Calculated properties

Hf3SSe3Te2 (space group Cm, #8), +0.8% biaxial strain in the (100) plane by r2SCAN+D3(BJ) -> strain-induced change in total energy 0.610 meV per atom, ⟨σ∥⟩ (tension positive) 0.504 GPa
Ca2IrZnO6 (space group C2/m, #12) by r2SCAN meta-GGA -> largest atomic spin magnetic moment 1.602 Bohr magnetons